(100) Zr5NbC5 surface (C2/m, no. 12), 14.7 Å thick layer / BLYP (remark: doubtful: it includes the strain energy of another functional's geometry) / surface energy: 2.99 J/m2
(100) VRh4Pt4 surface (I4/mmm, no. 139), 8.1 Å thick layer / HSE06 (remark: doubtful: it includes the strain energy of another functional's geometry) / surface energy: 2.48 J/m2
HfSb2 (Pnnm), (010) surface, 3.7 Å film / HSE06 (remark: doubtful: it includes the strain energy of another functional's geometry) / surface energy: 0.83 J/m2
HfTi2V2N5 (I4/mmm), (110) surface, 6.3 Å film / PBEsol / surface energy: 1.37 J/m2